DFT results

single P dopant replacing a host atom 3.9 Å under the Pd(100) surface by RPBE on rescaled rev-vdW-DF2 geometries (remark: the same calculation in rev-vdW-DF2 missed its lab check on pure metals) -> substitution energy of P for Pd (P referenced to gas-phase PH3 minus 3/2 H2, Pd to solid Pd) -0.78 eV
N substituting for one Ta atom in the first layer of the Ta(110) surface, N moves off-site on relaxation by rev-vdW-DF2 (remark: this method missed its lab check on pure metals) -> substitution energy of N for Ta (N referenced to gas-phase NH3 minus 3/2 H2, Ta to solid Ta) -0.61 eV, energy of the impurity at this site relative to the same kind of site 4.6 Å deep (negative means more stable here) -1.27 eV
substitutional Ga on one Si site 3.1 Å below the Si-terminated PtSi(011) surface, lattice constants ordered b < a < c by rev-vdW-DF2 (remark: this method missed its lab check on pure metals) -> substitution energy of Ga for Si (Ga referenced to gas-phase GaH3 minus 3/2 H2, Si to solid Si) -1.65 eV, energy of the impurity at this site relative to the same kind of site 5.1 Å deep (negative means more stable here) 0.06 eV
Ni/Si-terminated NiSi(111) with one Si atom in the outermost plane replaced by Mg, lattice constants ordered b < a < c by RPBE on rescaled rev-vdW-DF2 geometries (remark: the same calculation in rev-vdW-DF2 missed its lab check on pure metals) -> substitution energy E_sub (Mg on the Si site, elemental solid reference states) -0.18 eV, energy of the impurity at this site relative to the same kind of site 4.9 Å deep (negative means more stable here) -0.78 eV
Si on Ta's site in amorphous Ta50C25N25, mean over sites by RPBE on r2SCAN geometries (remark: not checked against measurements; a learned potential made the glass) -> substitutional defect formation energy (bulk Si and bulk Ta reservoirs) 2.04 eV
C in place of one Si atom 5.4 Å below the Si-terminated C49-TiSi2(021) surface, axes a < c < b by r2SCAN+rVV10 on rescaled rev-vdW-DF2 geometries (remark: the same calculation in rev-vdW-DF2 missed its lab check on pure metals; the real surface would probably be partly covered by its own adatoms) -> ΔEf(C_Si) vs. CH4(g) − 2 H2(g) and solid Si 3.07 eV
Ag in place of one Rh atom 2.3 Å below the Al/Rh-terminated RhAl(110) surface by RPBE on rescaled rev-vdW-DF2 geometries (remark: the same calculation in rev-vdW-DF2 missed its lab check on pure metals) -> substitution energy E_sub (Ag on the Rh site, elemental solid reference states) 2.06 eV, energy of the impurity at this site relative to the same kind of site 4.3 Å deep (negative means more stable here) -0.47 eV
Ru in place of one W atom 1.2 Å below the Si-terminated tetragonal WSi2(112) surface by r2SCAN+rVV10 on rescaled rev-vdW-DF2 geometries (remark: the same calculation in rev-vdW-DF2 missed its lab check on pure metals) -> substitution energy E_sub (Ru on the W site, elemental solid reference states) -0.79 eV, energy of the impurity at this site relative to the same kind of site 5.1 Å deep (negative means more stable here) -0.39 eV
substitutional Ge on one Si site 0.4 Å below the Si-terminated NbSi2(10-12) surface by rev-vdW-DF2 (remark: this method missed its lab check on pure metals) -> substitution energy E_sub (Ge on the Si site, elemental solid reference states) -0.20 eV, energy of the impurity at this site relative to the same kind of site 4.1 Å deep (negative means more stable here) -0.58 eV
single W dopant replacing a host atom 2.1 Å under the Mo(110) surface by RPBE on rescaled rev-vdW-DF2 geometries (remark: the same calculation in rev-vdW-DF2 missed its lab check on pure metals) -> substitution energy E_sub (W on the Mo site, elemental solid reference states) 0.01 eV, energy of the impurity at this site relative to the same kind of site 4.4 Å deep (negative means more stable here) 0.01 eV
single Ge dopant replacing a host atom 4.6 Å under the Pt(111) surface by BEEF-vdW on rescaled rev-vdW-DF2 geometries (remark: the same calculation in rev-vdW-DF2 missed its lab check on pure metals) -> substitution energy E_sub (Ge on the Pt site, elemental solid reference states) -0.84 eV
single W dopant replacing a host atom 3.6 Å under the Cu(100) surface by r2SCAN+rVV10 on rescaled rev-vdW-DF2 geometries (remark: the same calculation in rev-vdW-DF2 missed its lab check on pure metals) -> substitution energy E_sub (W on the Cu site, elemental solid reference states) 2.34 eV, energy of the impurity at this site relative to the same kind of site 5.4 Å deep (negative means more stable here) 0.13 eV
Ge in place of one Si atom in the top plane of the Mo/Si-terminated tetragonal MoSi2(110) surface by r2SCAN+rVV10 on rescaled rev-vdW-DF2 geometries (remark: the same calculation in rev-vdW-DF2 missed its lab check on pure metals) -> substitution energy E_sub (Ge on the Si site, elemental solid reference states) 0.32 eV, energy of the impurity at this site relative to the same kind of site 4.5 Å deep (negative means more stable here) -0.33 eV
CoSi(100) slab with one Cu atom substituted at the Si site 3.0 Å below its Co/Si-terminated surface by RPBE on rescaled rev-vdW-DF2 geometries (remark: the same calculation in rev-vdW-DF2 missed its lab check on pure metals; the clean slab may be magnetic) -> substitution energy E_sub (Cu on the Si site, elemental solid reference states) 1.64 eV
CoAl(110) slab with one Pt atom substituted at the Co site 4.1 Å below its Al/Co-terminated surface by RPBE on rescaled rev-vdW-DF2 geometries (remark: the same calculation in rev-vdW-DF2 missed its lab check on pure metals) -> formation energy of substitutional Pt on the Co site, referenced to solid Pt and ferromagnetic solid Co -0.62 eV
NiAl(110) slab with one C atom substituted at the Ni site 2.1 Å below its Al/Ni-terminated surface, C moves off-site on relaxation by BEEF-vdW on rescaled rev-vdW-DF2 geometries (remark: the same calculation in rev-vdW-DF2 missed its lab check on pure metals; metastable, as the impurity lies over 1 eV lower away from the site) -> substitution energy with C referenced to gas-phase CH4 minus 2 H2 and Ni to ferromagnetic bulk Ni 4.62 eV, energy of the impurity at this site relative to the same kind of site 4.2 Å deep (negative means more stable here) -0.13 eV